DFT results

a-In–Ga–Zn–O with cation ratio In:Ga:Zn = 3:1:2, H atom (neighbours In at 1.79 Å (which has 5 O); nearest O at 2.85 and 2.90 Å) at an O vacancy holding one H (charge +1; as H on metal; the missing O was bonded to 3 In; nearest metals In at 2.0 Å, In at 2.3 Å, In at 2.5 Å, Zn at 3.6 Å and In at 3.7 Å) | LAK on r2SCAN geometries (remark: such values missed their lab check, which had only other elements; a learned potential made the glass) | C_Q(²H): 0.054 MHz | asymmetry parameter of the nuclear quadrupole interaction: 0.08
hydroxylated α-cristobalite SiO₂(101) (single silanols, 4.9 OH/nm²), O atom (in Cl3MoO; bonded to Mo) of the adsorbed product of the step O-H* + MoOCl4 → O-MoOCl3* + HCl, coverage 0.61 per nm² | HSE06 ΔSCF on r2SCAN+rVV10 geometries (remark: its lab check passed, but had no case like this; the product may have lower forms; less sure, as electrons probably drifted into a level that the hole pulls down) | EB(O 1s) (adsorbate-free surface E_vac = 0, calibrated to one experimental line): 538.63 eV | O 1s BE shift from the substrate signal: 0.68 eV